Calculated properties

Y/Ta-codoped Hf0.5Zr0.5O2 in the antipolar Pbca phase, 12.5 cation% Y and 12.5 cation% Ta, no applied stress, one SQS realization with cell contents Hf12Zr12Y4Ta4O64 by DFT (LDA) (remark: not checked against measurements) => short lattice constant of the pseudocubic cell 4.985 Å, second-longest pseudocubic lattice parameter 5.036 Å, longest cell edge in the pseudocubic setting 5.199 Å
pristine tungsten (110) substrate, Hf atom (bonded to 4 N) of intact adsorbed Hf(NMe2)4, surface coverage 0.88 nm⁻² by r2SCAN+rVV10 (remark: at best metastable, as a reacted form is lower) => shortest Hf–N bond 2.07 Å, maximum Hf–N bond length 2.17 Å, vertical distance above the highest heavy atom of the adsorbate-free surface 2.7 Å
gas-phase dissociative electron attachment e⁻ + Ni(CO)2(NMe3) → Ni(CO)2⁻ + NMe3 by r2SCAN-D4//ωB97X-D3(BJ) (remark: not checked against measurements; the double hybrid and the other functionals disagree) => thermodynamic threshold (T = 0 K) 0.46 eV
the reaction cyclo[C(O)CH2CHCHCHCHCH2CH]* + O* → cyclo[C(O)CH2CHCHCHCHCHCH]* + OH* on Cu(111) by RPBE//rev-vdW-DF2 => activation energy relative to the separately adsorbed reactants 0.43 eV